Simulation summary

bare Pt(111) facet, reaction Cu(acac)2 → Cu(acac)* + acac* (dissociative adsorption), 1.07 nm² supercell; r2SCAN+rVV10 (remark: crowded by its periodic images; its electronic state is in doubt; the saddle covers only a later part of the step); Cu-O distance at the transition state (a bond that the reaction breaks, shorter of two) 2.69 Å; Cu-O distance at the transition state (a bond that the reaction breaks, longer of two) 2.85 Å; lower bound on the transition state's imaginary frequency 44 cm-1